DFT results

With HSE06 on r²SCAN geometries, we obtain for an In atom (bonded to 6 O at 2.06 to 2.63 Å) in amorphous 3:1:2 indium-gallium-zinc oxide (pristine, quenched model 6) (remark: such values missed their lab check, which had only other elements; a learned potential made the glass) a C_Q (e²qQ/h) of ¹¹⁵In of 294 MHz.
With PBE0-D3(BJ)//ωB97X-D3(BJ), we obtain for the gas-phase dissociative electron attachment e⁻ + SnMe2F → SnMeF⁻ + CH3 (remark: not checked against measurements) a thermodynamic threshold energy at 0 K of 0.40 eV.